DFT results

According to PBEsol, the W solute atom at the (0001) surface of Ru in P63/mmc, no. 194 (unreconstructed, with the B step (close-packed, with a triangular microfacet), on the vicinal (01-19) surface with terraces 10.5 Å wide on average, between A and B steps in turn, one W per 8.1 Å of step, with W as an adatom on the terrace, in an hcp hollow) (remark: converged only to about 0.04 eV) has a ΔΦ relative to the clean surface of -0.29 eV.
At the PBEsol level, the solute Au on the (110) surface of Mo in Im-3m (unreconstructed, with the step along [1-11], on the vicinal (5 4 -1) surface with terraces 11.5 Å wide, one Au per 8.1 Å of step, with Au in place of a top-layer Mo atom at the step's foot) (remark: converged only to about 0.04 eV) shows a ΔΦ relative to the clean surface of 0.04 eV.